Ti<sub>6</sub>C<sub>3</sub>N<sub>2</sub> (C2/m) by GGA-PBEsol -> bulk modulus 232 GPa
AsOF (P2<sub>1</sub>/c) by r²SCAN+D3(BJ) -> lattice constant b 4.536 Å, β of the conventional cell 112.0 °
monoclinic AlNbO4 (C2/m), Sn substituting for Al, 1 in 6 by HSE06 -> calculated widest gap near the Fermi level 3.901 eV, calculated gap between filled and empty levels 1.399 eV, net spin moment of the cell 1 μB, largest spin moment on one atom 0.429 μB
Ga<sub>4</sub>NP<sub>2</sub>As (Pm) by r²SCAN -> lattice constant a 6.094 Å, lattice constant b 3.713 Å, lattice constant c 6.463 Å